{"formula": "Ba3Ru2NiO9", "sg": "P-3m1", "case": "neutral Ba vacancy (site 1 of 2), 30-atom cell", "xc": "PBEsol+SOC", "remark": "not the ground state; doubtful: the moment doesn't fit the electron count, so bands are partly filled on this k-mesh", "net spin magnetization integrated over the cell [μB]": 1.674, "largest atomic spin magnetic moment [μB]": 0.598, "maximum absolute m_orb over all atomic sites [μB]": 0.045}
{"formula": "CaK2Br4", "sg": "No. 12", "case": "(100) surface, thickness t = 18.3 Å", "xc": "HSE06", "specific surface energy [J m⁻²]": 0.14}
{"formula": "Pt5Mn", "sg": "No. 12", "xc": "OFR2", "remark": "not the ground state", "near-Fermi-level density of states (DOS, window half-width ≈ 0.4 eV) [states/eV per atom]": 1.079, "spin polarisation of the electronic states near the Fermi level [%]": 20.95, "largest atomic spin magnetic moment [μB]": 3.898}
{"formula": "AgLuTe2", "sg": "No. 113", "case": "(100) surface, thickness t = 10.3 Å", "xc": "HSE06", "specific surface energy [J m⁻²]": 0.41}
{"formula": "CoCrTi2", "sg": "No. 123", "case": "neutral titanium-on-cobalt antisite defect, cell size N_atoms = 32", "xc": "r²SCAN+rVV10", "near-Fermi-level density of states (DOS, window half-width ≈ 0.4 eV) [states/eV per atom]": 0.937}
{"formula": "GaFe3", "sg": "No. 223", "case": "chromium substitutional on iron, 1 in every 24 substituted", "xc": "r²SCAN+rVV10", "remark": "doubtful", "near-Fermi-level density of states (DOS, window half-width ≈ 0.4 eV) [states/eV per atom]": 0.542, "spin polarisation of the electronic states near the Fermi level [%]": -26.55, "net spin magnetization integrated over the cell [μB]": 55.16, "largest atomic spin magnetic moment [μB]": 2.753}
{"formula": "PdPtGe", "sg": "P3m1", "case": "(11-20) surface, 8.1 Å film", "xc": "v2-sregTM", "calculated bandgap energy [eV]": 0.00}
{"formula": "Ni5Nb", "sg": "No. 216", "case": "gold substitutional on nickel (16-fold site), 20% Au-doped", "xc": "PBEsol", "near-Fermi-level density of states (DOS, window half-width ≈ 0.4 eV) [states/eV per atom]": 0.750}